Computed values

DFT-PBEsol predicts that ordered Hf$_{0.5}$Ti$_{0.5}$O$_{2}$ [P2$_{1}$/m, no. 11] has an average distance from Ti to its 7 nearest neighbors of 2.053 angstrom.
DFT-PBEsol gives Hf2TiSiO8 [Pm] an average distance from Ti to its 7 nearest neighbors of 2.174 angstrom and an average distance from Si to its 7 nearest neighbors of 2.092 angstrom.